| compound | symmetry | case | method | remark | static dielectric constant | measured |
|---|---|---|---|---|---|---|
| CsSbCl₆ (cesium hexachloroantimonate(V)) | R-3, #148 | -2.4% isotropic strain within the (0001) plane | r²SCAN | - | 5 | - |
| TiSiO₄ (titanium orthosilicate) | P2/c, #13 | - | GGA-PBEsol | - | 32 | Ti0.5Si0.5O2 (alloy): static permittivity = 23 (sol-gel film calcined at 600 C, 0.5 kHz to 13 MHz, approximate) |
| Ba₃H₄N₄Sr | Imm2, #44 | - | GGA-PBEsol | doubtful | 18 | - |
| BeCd₂MgSe₄ | Pm, #6 | - | r²SCAN | - | 9 | - |
| Cu₂GeO₂ | C2/c, #15 | - | GGA-PBEsol | - | 25 | - |
| scheelite-type strontium tungsten oxide | - | +1.6% [110] uniaxial strain | r²SCAN | - | 9 | unstrained SrWO4 (scheelite, I41/a): static permittivity = 8.1 (ceramic, at microwave frequency) |
| tetragonal hafnium dioxide | - | - | r²SCAN | doubtful: two programs disagree under PBEsol | 120 | HfO2 (phase not stated): static permittivity = 25 (bulk value) |
| MgS₂SeZn₂ | Imm2, #44 | - | GGA-PBEsol | - | 9 | - |
| Mg2CdZn2Se5 | I-4m2 | - | r²SCAN | - | 8 | - |
| RbInSbH | P3m1 | - | r²SCAN | doubtful | 11 | - |
| CdGa₄P₄Se | R3m, #160 | +0.5% [0001] uniaxial strain | r²SCAN | - | 12 | - |
| BrPZn₂ | I-42d, #122 | ε = -1.5% along [001], all other strain components zero | GGA-PBEsol | - | 12 | - |